r2SCAN meta-GGA predicts that TiSi2N4 (space group Pnma) has a calculated least direct gap of 2.17 eV. HSE06 hybrid DFT predicts that CdF4Na4O (space group P4/mmm, no. 123) has a calculated least direct gap of 3.89 eV and a calculated band gap with spin-orbit coupling of 1.81 eV. HSE06 hybrid DFT gives Ga2Se2Te (space group I4_1md, no. 109) a calculated least direct gap of 2.65 eV. r2SCAN+U gives FeInHf2O6 (space group P21/c) a calculated least direct gap of 1.47 eV. r2SCAN meta-GGA gives AuGa3O6 (space group P2_1/c, no. 14) a calculated least direct gap of 2.22 eV. r2SCAN+rVV10 predicts that ZnZrTe3 (space group P21/m) has a calculated least direct gap of 0.25 eV. HSE06 hybrid DFT gives BaCoO5Ru (space group P4_2/mmc, no. 131) a calculated least direct gap of 2.30 eV. HSE06+D3 gives Cu3FS (space group P31c, no. 159) a calculated least direct gap of 1.57 eV and a density of 5.71 g/cm³. HSE06 hybrid DFT predicts that Cu2Mn3Se4 (space group Pna21) has a calculated least direct gap of 2.18 eV. HSE06 hybrid DFT gives Mg3MoN4 (space group Pmn21) a calculated least direct gap of 4.33 eV. r2SCAN+U gives CaCu3O4 (space group Pm-3n) a calculated least direct gap of 1.21 eV. HSE06 hybrid DFT gives CuLiTe (space group P6_3mc, no. 186) a calculated least direct gap of 1.95 eV and a calculated band gap with spin-orbit coupling of 1.71 eV. r2SCAN+rVV10 predicts that LuAg3Br6 (space group P2/c) has a calculated least direct gap of 1.90 eV. r2SCAN+rVV10 predicts that GdHfLiO4 (space group Pnma, no. 62) has a calculated least direct gap of 4.75 eV. HSE06 hybrid DFT predicts that AuInRb4Sn3 (space group Cc, no. 9) has a calculated least direct gap of 0.84 eV and a calculated band gap with spin-orbit coupling of 0.83 eV. r2SCAN meta-GGA predicts that BeCl4Li2 (space group I-42m, no. 121) has a calculated least direct gap of 7.04 eV.